r2SCAN predicts that an O atom (bonded to 1 In and 2 Ga; 3.42 Å from the defect) at an O vacancy (charge +2; the missing O was bonded to 2 In and 2 Ga; nearest metals Ga at 2.3 Å, Ga at 2.3 Å, In at 2.4 Å, In at 2.4 Å and In at 3.6 Å) in a-In-Ga-O (cation ratio In:Ga = 2:1) (remark: not checked against measurements; a learned potential made the glass; without the cell's charged background, about 0.2 eV higher per unit of positive charge; with the core hole its sign may differ) has an O 1s XPS binding energy shift (initial-state approximation) referenced to the mean of all O sites in the defect-free film of 0.64 eV and an O 1s binding energy shift in the initial-state approximation, relative to the same atom without the defect of 0.37 eV.